Computed values

Task: estimate the r2SCAN+rVV10 result for R-3c LaAlO3(01-12) on Fd-3m C(100).
Answer: shortest interatomic distance across the interface 1.25 Å

Q: What does r2SCAN+rVV10 with HSE06 band edges give for hexagonal CaP (10-10) with an orthorhombic AlGaN2 (100) [wurtzite (11-20)] overlayer?
A: The valence-band offset (AlGaN2 minus CaP) is -2.27 eV and the conduction-band offset (AlGaN2 minus CaP) is 1.09 eV.

Q: What does r2SCAN+rVV10 give for an orthorhombic Pb2OClF (010)/cubic Si (100) stack?
A: The shortest interatomic distance across the interface is 2.19 Å and the interface dipole barrier is -0.208 eV.

Task: estimate the r2SCAN+rVV10 result for a rhombohedral RbSmO2 (10-14)/trigonal La2O3 (0001) stack.
Answer: W_sep 0.903 J m⁻², shortest interatomic distance across the interface 2.40 Å and interface dipole barrier -1.62 eV